Co5 Ni6 Pt2 Rh3 (C2, no. 5) by PBEsol => density of electronic states g(E) within roughly 0.4 eV on either side of the Fermi level 1.319 states/eV per atom, spin polarization near the Fermi level -38.65 %, largest on-site spin moment 1.893 μ_B, enthalpy of mixing ΔH_mix from the Pmm2 end members PtCo₄Ni₃ and PtRh₄Ni₃ 6.054 meV atom⁻¹
Co4Ni (Immm), (001) surface, 12.2 Å film by PBEsol => density of electronic states g(E) within roughly 0.2 eV on either side of the Fermi level 1.179 states/eV per atom, spin polarization near the Fermi level -75.22 %, largest on-site spin moment 1.860 μ_B
Cs2 Sb1 Tl1(100) surface (Imm2, no. 44), 9.2 Å thin film by HSE06 => calculated bandgap energy 1.14 eV
Al3 Ga2 In3 P8 (Cm, no. 8), Tl substituting for In (Tl_In) (site 2 of 3), substituted fraction x = 1/6 by SCAN (remark: doubtful: it includes the strain energy of another functional's geometry) => energy of substitution 1.09 eV
Ca1 Ni1 O3(11-20) surface (R-3c, no. 167), 5.3 Å thin film by r²SCAN => mean NN distance 1.897 Å, vertical distance between the film's topmost and bottommost nuclei 4.582 Å, shortest interatomic distance d_min 1.744 Å
PdSe (palladium monoselenide) (R3m, no. 160), (11-20)-oriented surface, 21.2 Å thin film by PBEsol => calculated bandgap energy 0.00 eV; vs measured: PdSe (B34, P42/m): band gap 0.2 eV (polycrystal, thermal gap, n-type)
Ba2 Se4 Ti1(100) surface (I4/mmm, no. 139), 4.9 Å thin film by r²SCAN => electron affinity χ 3.46 eV
HfPdSi (Pnma), neutral Al interstitial, 24-atom cell, from the pure elements by r²SCAN => defect formation enthalpy ΔH_f 5.15 eV
Ti4CuAg11 (Pm-3m) by r²SCAN => density of electronic states g(E) within roughly 0.4 eV on either side of the Fermi level 0.789 states/eV per atom
YS₂ (yttrium disulfide) (P2₁/c, no. 14), (001)-oriented surface, 15.4 Å thin film by HSE06 => calculated bandgap energy 1.96 eV
Fe1 I1 O6 Rb1(11-20) surface (P312, no. 149), 7.5 Å thin film by r²SCAN => ionization potential 6.74 eV
CaPt2In (P63/mmc), (10-10) surface, 7.9 Å film by r2SCAN+SOC => surface energy per unit area 1.31 J/m2